First-principles data

Task: estimate the LDA result for AuGa in P21/m (on the lattice of AuAl).
Answer: calculated band gap 0.00 eV
Experiment gives unstrained AuGa (B31) a band gap of 0 eV (a metal, no gap).

Task: estimate the HLE17 result for As2SO5 in Cm (at 5 GPa).
Answer: calculated band gap 3.10 eV

Q: What does mBEEF give for ZrPt3TeSe7 in P3m1, trigonal (under an applied pressure of 1.5 GPa)?
A: The calculated band gap is 0.00 eV.

Q: What does PBEsol give for Cu2MnGa intermetallic in Fm-3m, cubic?
A: The calculated band gap is 0.00 eV.

Task: estimate the HSE06 result for Mo4Rh8Co3Ni in Cm.
Answer: calculated band gap 0.00 eV

Q: What does MGGAC give for Sr2NiAuAl4 intermetallic in Amm2, orthorhombic (-3% equibiaxial strain in (001))?
A: The calculated band gap is 0.00 eV.

Task: estimate the rMS-RPBEl result for NiSi2P3 in Imm2 (-1.5% uniaxial strain along [001]).
Answer: calculated band gap 0.00 eV

Task: estimate the HSE12s result for TiCu2Zn intermetallic in P4/mmm, tetragonal (lattice parameters set to MnCu2Zn values).
Answer: calculated band gap 0.00 eV

Q: What does DD-RSH-CAM give for PbTiGe2O7 in C2?
A: The calculated band gap is 4.79 eV.

Q: What does LAK give for Ca3Au2Zn2Sb4 (calcium gold zinc antimonide) in P-3m1, trigonal?
A: The calculated band gap is 0.00 eV.

Task: estimate the HSE06 result for HfCrAl6 intermetallic in P4/mmm, tetragonal (parallel spins).
Answer: calculated band gap 0.00 eV

Q: What does r2SCAN give for ordered Rb0.5Na0.5PbSb in P3m1, trigonal?
A: The calculated band gap is 0.31 eV.

Q: What does r2SCAN give for MgSn2O3 (magnesium tin oxide) in P3m1, trigonal (lattice parameters set to MgZn2O3 values) (remark: doubtful: a control may not isolate what it is meant to, or may not be quite as described)?
A: The calculated band gap is 0.00 eV.

Task: estimate the r2SCAN result for Hf3Zr3PdSb2 in P-62m (+3% biaxial strain in the (0001) plane).
Answer: calculated band gap 0.00 eV

Task: estimate the mBEEF result for LaZn4Ga2 intermetallic in Cmmm, orthorhombic (under an applied pressure of 20 GPa).
Answer: calculated band gap 0.00 eV

Task: estimate the r2SCAN+D3(BJ) result for C6H3F3 in C2/c, monoclinic.
Answer: calculated band gap 4.75 eV